zinc selenide, zinc vacancy (V_Zn), net spin 1 μB at charge -1 and 0 μB at charge -2
functional: r²SCAN
remark: such barriers missed their lab check, and real ones can be far lower
ΔEb for h⁺ capture (Marcus), initial charge state -2: 0.29 eV